Calculated properties

MS-PBEl predicts that MgAl2Se4 (Aem2, orthorhombic) has a mh* (harmonic average over directions) of 1.272 m₀.